{"formula": "trigonal BaIrPdO6", "sg": "P312", "case": "-0.8% biaxial strain in the (0001) plane", "xc": "MACE-MPA-0 (machine-learned potential)", "remark": "without LO-TO splitting", "maximum zone-center phonon frequency (no LO-TO splitting) [cm⁻¹]": 612}
{"formula": "trigonal GeInSbSe", "sg": "P3m1", "case": "on the lattice of GeGaSbSe", "xc": "SevenNet-0+D3(BJ) (machine-learned potential)", "lowest ω_opt(Γ) (< 0 if imaginary) [cm⁻¹]": 38.80}
{"formula": "trigonal K2AlO2F", "sg": "P-3m1", "case": "on the lattice of K2RhO2F", "xc": "HSE06", "theoretical Eg [eV]": 4.97}
{"formula": "Bi2Te3-type indium(III) telluride", "case": "-2.4% uniaxial strain along [0001]", "xc": "r2SCAN+D3(BJ)", "remark": "without LO-TO splitting", "maximum zone-center phonon frequency (no LO-TO splitting) [cm⁻¹]": 152}
{"formula": "tetragonal Si4CGe3", "sg": "P-4m2", "xc": "HSE06", "average DOS within approximately ±0.2 eV of the Fermi level [states/eV per atom]": 0.015}
{"formula": "hexagonal PbAt2", "sg": "P63mc", "case": "+2.4% uniaxial strain along [11-20]", "xc": "LDA", "volume [Å³/atom]": 41.9}
{"formula": "tetragonal Rh4Fe", "sg": "I4/m", "xc": "MACE-MPA-0 (machine-learned potential)", "remark": "not the ground state", "lowest ω_opt(Γ) (< 0 if imaginary) [cm⁻¹]": 141.1}
{"formula": "orthorhombic YGaAl2N4", "sg": "Pmm2", "case": "+1.2% uniaxial strain along [010]", "xc": "r2SCAN+D3(BJ)-ATM", "volume [Å³/atom]": 12.2}